| compound | space group | system | functional | result |
|---|---|---|---|---|
| MgZn3Bi2S | P4/mmm | - | AM05 | DOS near EF (about ±0.2 eV) 0.386 states/eV per atom |
| InGa2As3 | I-4m2 | - | GGA-PBEsol | theoretical bandgap energy 0.00 eV |
| Nb2CN | Fd-3m | - | SevenNet-0 (machine-learned potential) | mean atomic volume 11.3 Å³/atom |
| Cu2NiSn | Pm | +1.5% shear deformation between [001] and [010] | LDA | DOS near EF (about ±0.2 eV) 0.432 states/eV per atom; strain energy per atom 0.478 meV/atom; shear stress 0.810 GPa |